r²SCAN predicts that UAu2Sn (I4/mmm) has a calculated band-gap energy of 0.00 eV.
an optimally tuned hybrid gives SmHfZr4GeNbO16 (P2221) (remark: 4f levels left out) a calculated band-gap energy of 5.90 eV.